Computed values

monoclinic benzene (C6H6) (P21/c) was studied in HSE06+D3, where its calculated band gap equals 5.40 eV.